formula  system  method  remark  core-level Zn 2p3/2 binding energy (from the vacuum level of the adsorbate-free surface, calibrated to one measured line) [eV]
hydroxylated wurtzite ZnO(0001) (5.6 bridging OH/nm²)  surface Zn atom (bonded to 4 O, and to Cl of the adsorbate; 1.1 Å below the adsorbate-free surface's top heavy atom) beside intact adsorbed HfCl4, adsorbate coverage of 0.92 per nm²  PBEsol ΔSCF on r²SCAN+rVV10 geometries  its lab check passed, but had no case like this; the slab has an unscreened polarization field; the slab's own field lowers the top's lines by roughly 0.2 eV against the substrate's; its calibration, in a metal, may not carry over; a bond of the surface opens  1024.35
bare (-111) surface of monoclinic ZrO$_{2}$  Zn atom (bonded to 2 C, and to 2 O of the surface) of intact adsorbed ZnEt2, adsorbate coverage of 0.75 per nm²  r²SCAN ΔSCF on r²SCAN+rVV10 geometries  its lab check passed, but had no case like this; its calibration, in a metal, may not carry over  1026.22